orthorhombic Hf2CN in No. 59 by optB88-vdW -> DOS within ~0.2 eV of E_F 0.194 states/eV per atom
HfMoN2 in P-3m1, +1.6% biaxial strain in the (10-10) plane by DFT (PBE) (remark: doubtful: the k-mesh, or the interpolation on it, may be too coarse) -> DOS within ~0.2 eV of E_F 0.277 states/eV per atom, average band velocity magnitude at E_F 3.299 10⁵ m/s